Computed values

AlB2-type B2Pu, [0001] axis strained uniaxially by +3% by r²SCAN (remark: not the ground state) → DOS within ~0.2 eV of EF 1.023 states/eV per atom, average electron speed at the Fermi level 2.367 10⁵ m/s, spin polarization P close to the Fermi level 52.92 %, max. atomic spin moment ms 4.213 μ_B, E_strained − E_unstrained 9.002 meV per atom, σ (uniaxial, tension positive) 8.056 GPa
Ru3RhCo6 intermetallic [P3m1, #156], [1-100] axis strained uniaxially by +4.5% by r²SCAN → DOS within ~0.2 eV of EF 1.014 states/eV per atom, spin polarization P close to the Fermi level -19.03 %, max. atomic spin moment ms 2.049 μ_B